Computed values

r²SCAN gives NiAuBi2 (P-3m1) (on the lattice of NiAuSn2) (remark: doubtful) a mean carrier speed at the Fermi energy of 7.984 10⁵ m/s.

vdW-DF3-opt2 predicts that Pd₂AgSn (P4/mmm, #123) (in the Au₂AgSn lattice) (remark: doubtful) has a mean carrier speed at the Fermi energy of 6.878 10⁵ m/s.